Calculated properties

Compound	System	Theory	Magnetization M [μB per atom]
MnS2 (manganese disulphide)	nanosheet, 2L, θ = 180°, S atop S	PBE+D3(BJ)	0.96